{"compound": "LaAlO3", "space_group": "P-3m1, #164", "method": "PBEsol", "electron band mass [m0]": 0.42}
{"compound": "In2GaAlO6", "space_group": "R3", "system": "+4.5% shear strain between [11-20] and [1-100]", "method": "PBE0@PBE", "calculated direct gap Eg,dir [eV]": 4.564}
{"compound": "Ba2CuNi2O5", "space_group": "Cmmm, #65", "method": "PBE+U", "max. atomic spin moment ms [Bohr magnetons]": 1.710}
{"compound": "TaNbO5", "space_group": "Pmn2_1, #31", "method": "r2SCAN", "remark": "doubtful: it includes the strain energy of another functional's geometry", "E_form [eV/atom]": -3.02}
{"compound": "CuCl2", "system": "2D form", "method": "r2SCAN", "remark": "doubtful", "EA [eV]": 6.29}
{"compound": "NbRuB", "space_group": "P-62m, #189", "system": "uniaxial [11-20] strain of -3%", "method": "PBE", "remark": "doubtful", "strain energy [meV atom⁻¹]": 12.30}
{"compound": "SrCd2PSb", "space_group": "P3m1, #156", "method": "LDA", "E_form [eV/atom]": -0.54}
{"compound": "Hf8O13", "space_group": "R-3, #148", "method": "PBE", "calculated density [g/cm^3]": 9.144, "average distance from each atom to its closest neighbor [Å]": 2.084, "lattice constant a [Å]": 8.300, "c-axis length [Å]": 14.94, "mean radius of the first coordination shell around the hafnium site [Å]": 2.148}